DFT results

[WC] Fe3N8 [R-3m], spins up-up-down: calculated E_gap = 0.00 eV
[r²SCAN] Ni2AgCu3Al2 [R3m]: cell parameter a = 4.113 angstrom, cell parameter along the c axis = 20.38 angstrom, crystal density = 7.841 g/cm3, average nearest-neighbor distance = 2.455 angstrom
[MVS] Na3Ba3Sb2Bi [P-62m]: electron effective mass m* = 0.35 m_e
[optPBE-vdW] BaCoBi2 [Cmcm]: net spin moment = 0.08 μB/atom
[r2SCAN+rVV10] PtTe2O8 [C2/m] (remark: doubtful: two programs disagree under rev-vdW-DF2): b = 6.303 angstrom
[optPBE-vdW] Mo5Pd [Cmmm]: E_form = 0.12 eV/atom
[r²SCAN] Pb3Mg2Se5 [R-3m]: volume = 25.8 A^3/atom
[HSE12s] InGa2 [I4/mmm], (001) in-plane biaxial strain of +3%, no out-of-plane cell relaxation: calculated E_gap = 0.00 eV
[PBEsol+D3] BAsH5Br [Cmc21]: electron effective mass m* = 0.95 m_e
[r²SCAN] Y3ScGa2Se6 [Cm]: cell parameter a = 6.988 angstrom, b = 12.06 angstrom, cell parameter along the c axis = 7.297 angstrom, crystal density = 5.269 g/cm3, average nearest-neighbor distance = 2.807 angstrom, angle between the a and c axes of the conventional cell = 108.6 degrees
[MACE-MPA-0 (machine-learned potential)] Hf4WCN4 [I4mm] (remark: without LO-TO splitting): ω_max(Γ) = 531 cm⁻¹
[DSH] C4H5N3O5 [P-1], -2.4% biaxial strain in the (001) plane: calculated minimum direct energy gap = 5.365 eV